Within r2SCAN-D4//ωB97X-D3(BJ), the gas-phase dissociation In(iPr)3 → In(iPr)2 + iPr (remark: not checked against measurements) is found to have an energy required to break the bond at T = 0 K of 1.85 eV. Within r2SCAN-D4//ωB97X-D3(BJ), the gas-phase dissociation MoO2Cl(OtBu) → MoO2Cl + OtBu (remark: not checked against measurements) is found to have an energy required to break the bond at T = 0 K of 4.38 eV. Within r2SCAN-D4//ωB97X-D3(BJ), the gas-phase dissociation Mo(iPrCp)2H → Mo(iPrCp)H + iPrCp (remark: not checked against measurements; a ground state's spin is unsure) is found to have an energy required to break the bond at T = 0 K of 4.80 eV. the unimolecular decomposition of CHBrI(g) to CHBr(g) and I(g) was studied in B2GP-PLYP-D3(BJ)//ωB97X-D3(BJ) (remark: not checked against measurements; a ground state's spin is unsure), where its energy required to break the bond at T = 0 K equals 2.47 eV. Within B2GP-PLYP-D3(BJ)//ωB97X-D3(BJ), the gas-phase dissociation Rh(C5Me5)(CO)2 → Rh(C5Me5)(CO) + CO (remark: not checked against measurements; a ground state's spin is unsure) is found to have an energy required to break the bond at T = 0 K of 2.49 eV. the gas-phase dissociation TaF(OH) → Ta(OH) + F was studied in ωB97M-V//ωB97X-D3(BJ) (remark: not checked against measurements; a ground state's spin is unsure), where its energy required to break the bond at T = 0 K equals 6.53 eV. the reaction (SiF3)2O(g) → SiF3O(g) + SiF3(g) (parent molecule: hexafluorodisiloxane) was studied in CCSD(T)//ωB97X-D3(BJ) (remark: not checked against measurements), where its energy required to break the bond at T = 0 K equals 6.53 eV. Within B2GP-PLYP-D3(BJ)//ωB97X-D3(BJ), the gas-phase dissociation SnH3(iPr) → SnH2(iPr) + H (remark: not checked against measurements) is found to have an energy required to break the bond at T = 0 K of 3.13 eV. the reaction CHF2CHF(g) → CHF2(g) + CHF(g) (parent molecule: 1,2,2-trifluoroethyl radical) was studied in r2SCAN-D4//ωB97X-D3(BJ) (remark: not checked against measurements), where its energy required to break the bond at T = 0 K equals 3.83 eV. Within ωB97M-V//ωB97X-D3(BJ), the unimolecular decomposition of ScH2(g) to ScH(g) and H(g) (remark: not checked against measurements; a ground state's spin is unsure; spin-contaminated) is found to have an energy required to break the bond at T = 0 K of 2.74 eV. the gas-phase dissociation IrOCl2 → IrCl2 + O was studied in B2GP-PLYP-D3(BJ)//ωB97X-D3(BJ) (remark: not checked against measurements), where its energy required to break the bond at T = 0 K equals 4.59 eV. the gas-phase dissociation SiMe2(NMe2) → SiMe2 + NMe2 was studied in PBE0-D3(BJ)//ωB97X-D3(BJ) (remark: not checked against measurements), where its energy required to break the bond at T = 0 K equals 2.97 eV. the unimolecular decomposition of AuF3(g) to AuF2(g) and F(g) was studied in PBE0-D3(BJ)//ωB97X-D3(BJ) (remark: not checked against measurements), where its energy required to break the bond at T = 0 K equals 1.69 eV. the gas-phase dissociation AlMe(OH)2 → AlMe(OH) + OH was studied in PBE0-D3(BJ)//ωB97X-D3(BJ) (remark: not checked against measurements), where its energy required to break the bond at T = 0 K equals 5.29 eV. the reaction Ga(OH)2(g) → Ga(OH)(g) + OH(g) was studied in r2SCAN-D4//ωB97X-D3(BJ) (remark: not checked against measurements), where its energy required to break the bond at T = 0 K equals 2.28 eV. the gas-phase dissociation Zr(SiH3)Cl3 → Zr(SiH3)Cl2 + Cl was studied in CCSD(T)//ωB97X-D3(BJ) (remark: not checked against measurements), where its energy required to break the bond at T = 0 K equals 5.14 eV. Within B2GP-PLYP-D3(BJ)//ωB97X-D3(BJ), the unimolecular decomposition of AsF4(g) to AsF3(g) and F(g) (remark: not checked against measurements) is found to have an energy required to break the bond at T = 0 K of 1.42 eV. Within B2GP-PLYP-D3(BJ)//ωB97X-D3(BJ), the gas-phase dissociation MoCl4(OiPr) → MoCl3(OiPr) + Cl (remark: not checked against measurements) is found to have an energy required to break the bond at T = 0 K of 2.59 eV. the unimolecular decomposition of IrO2Br2(g) to IrOBr2(g) and O(g) was studied in PBE0-D3(BJ)//ωB97X-D3(BJ) (remark: not checked against measurements), where its energy required to break the bond at T = 0 K equals 3.20 eV. Within PBE0-D3(BJ)//ωB97X-D3(BJ), the gas-phase dissociation P(OMe)2 → P(OMe) + OCH3 (remark: not checked against measurements) is found to have an energy required to break the bond at T = 0 K of 3.43 eV. Within PBE0-D3(BJ)//ωB97X-D3(BJ), the gas-phase dissociation Ta(CH2Ph)Cl4 → Ta(CH2Ph)Cl3 + Cl (remark: not checked against measurements) is found to have an energy required to break the bond at T = 0 K of 3.75 eV. the gas-phase dissociation PhOMe → OPh + CH3 (parent molecule: anisole) was studied in CCSD(T)//ωB97X-D3(BJ) (remark: not checked against measurements), where its energy required to break the bond at T = 0 K equals 2.76 eV. Within PBE0-D3(BJ)//ωB97X-D3(BJ), the unimolecular decomposition of SiFI(g) to SiF(g) and I(g) (remark: not checked against measurements) is found to have an energy required to break the bond at T = 0 K of 3.12 eV. the gas-phase dissociation PH2(OMe) → PH(OMe) + H was studied in B2GP-PLYP-D3(BJ)//ωB97X-D3(BJ) (remark: not checked against measurements), where its energy required to break the bond at T = 0 K equals 3.20 eV. Within PBE0-D3(BJ)//ωB97X-D3(BJ), the reaction GaF3(CO)(g) → GaF3(g) + CO(g) (remark: not checked against measurements) is found to have an energy required to break the bond at T = 0 K of 0.52 eV. Within r2SCAN-D4//ωB97X-D3(BJ), the gas-phase dissociation ZrCl(OMe) → Zr(OMe) + Cl (remark: not checked against measurements; a ground state's spin is unsure) is found to have an energy required to break the bond at T = 0 K of 5.38 eV. the gas-phase dissociation InMe → In + CH3 was studied in CCSD(T)//ωB97X-D3(BJ) (remark: not checked against measurements), where its energy required to break the bond at T = 0 K equals 2.20 eV. Within B2GP-PLYP-D3(BJ)//ωB97X-D3(BJ), the gas-phase dissociation W(O)Me → WMe + O (remark: not checked against measurements) is found to have an energy required to break the bond at T = 0 K of 7.51 eV. Within B2GP-PLYP-D3(BJ)//ωB97X-D3(BJ), the gas-phase dissociation Si(O)HMe → Si(O)Me + H (remark: not checked against measurements) is found to have an energy required to break the bond at T = 0 K of 3.50 eV. the gas-phase dissociation Ir(acac)(C2H4) → Ir(C2H4) + acac (acac: acetylacetonato) was studied in r2SCAN-D4//ωB97X-D3(BJ) (remark: not checked against measurements), where its energy required to break the bond at T = 0 K equals 3.82 eV. the gas-phase dissociation AlH2(NEt2) → AlH2 + NEt2 was studied in ωB97M-V//ωB97X-D3(BJ) (remark: not checked against measurements), where its energy required to break the bond at T = 0 K equals 4.05 eV. the unimolecular decomposition of OF2(g) to OF(g) and F(g) was studied in B2GP-PLYP-D3(BJ)//ωB97X-D3(BJ) (remark: not checked against measurements), where its energy required to break the bond at T = 0 K equals 1.47 eV.